DFT results

r²SCAN+rVV10 run on triclinic C40H24S2 (P-1) finished: ratio of bulk to shear moduli (K/G) = 2.71, vl = 3.55 km/s, S-wave velocity VS = 1.77 km/s, Debye-averaged speed of sound = 1.98 km/s, Debye characteristic temperature = 274 K, glass limit of κ_lat = 0.85 W m-1 K-1